First-principles data

monoclinic Nd2CuRuO6 in P21/c by r2SCAN (remark: 4f moments left out) => magnetic moment 0.3 μB/atom
triclinic Li4Mg4Zn4Ta7VN20 in P1 by HSE06 => magnetic moment 0.0 μB/atom
trigonal La4O5 in P-3m1 by r2SCAN (remark: the magnetic order is undecided) => magnetic moment 0.0 μB/atom
trigonal YAuTeS in P3m1 by r²SCAN+rVV10 => magnetic moment 0.0 μB/atom
Ti4GaB7 in Cmcm by r2SCAN => magnetic moment 0.0 μB/atom
monoclinic Cu2PdGeO5 in P2/m by r2SCAN (remark: the magnetic order is undecided) => magnetic moment 0.0 μB/atom
orthorhombic CrNiC in Pbcm by r2SCAN => magnetic moment 0.0 μB/atom
Ba2ZrMoO6 in I4/mmm by r²SCAN+U => magnetic moment 0.0 μB/atom
tetragonal MgMoF8 in P4/mcc by r²SCAN+rVV10 => magnetic moment 0.0 μB/atom
Al2TiTe5 in P-1 by r²SCAN+rVV10 => magnetic moment 0.0 μB/atom
hexagonal tungsten disulfide in P-6m2 by r²SCAN+rVV10 => magnetic moment 0.0 μB/atom
orthorhombic Bi2Be3Cl12 in Amm2 by rev-vdW-DF2 => magnetic moment 0.0 μB/atom
orthorhombic CuGe2N3 in Cmc21 by r2SCAN => magnetic moment 0.0 μB/atom
monoclinic Zn2HfO4 in Pc by r2SCAN => magnetic moment 0.0 μB/atom
trigonal HfZr3Re6Zn2 in P3m1 by r2SCAN (remark: the magnetic order is undecided) => magnetic moment 0.0 μB/atom
LiFeSeS in I212121 by r²SCAN+rVV10 => magnetic moment 0.0 μB/atom
orthorhombic MnScThO5 in Pbam by r²SCAN+U => magnetic moment 0.0 μB/atom
cubic NaCu3Os4O12 in Im-3 by r²SCAN+U => magnetic moment 0.0 μB/atom
hexagonal NbC8 in P6/mmm by r2SCAN => magnetic moment 0.2 μB/atom
BaTi2PdAs4 in Pbcm by r2SCAN => magnetic moment 0.0 μB/atom
triclinic Li11Nb12O36 in P1 by r2SCAN (remark: the magnetic order is undecided) => magnetic moment 0.0 μB/atom
hexagonal Ca5CAs2 in P-62m by r2SCAN => magnetic moment 0.0 μB/atom
tetragonal MgBeO2 in P41212 by r2SCAN => magnetic moment 0.0 μB/atom
CrIr2O7 in Cmmm by r²SCAN+rVV10 (remark: the magnetic order is undecided) => magnetic moment 0.1 μB/atom
Co3Ag3Sb4 in P3 by r²SCAN+rVV10 => magnetic moment 0.0 μB/atom
Ni3Mo8N12 in C2/m by r2SCAN => magnetic moment 0.0 μB/atom
orthorhombic germanium disulfide in Pnma by r²SCAN+rVV10 => magnetic moment 0.0 μB/atom
rhombohedral Sb2TeSe2 in R3m by r²SCAN+rVV10 => magnetic moment 0.0 μB/atom
orthorhombic Fe4CoPd6Pt7 in Amm2 by r2SCAN => magnetic moment 1.1 μB/atom
rhombohedral BaMn3FeF11 in R3c by r2SCAN => magnetic moment 0.6 μB/atom
triclinic Tm4FeVO10 in P1 by r²SCAN+U (remark: 4f moments left out) => magnetic moment 0.0 μB/atom
orthorhombic GeSeS in Pmmn by r²SCAN+rVV10 => magnetic moment 0.0 μB/atom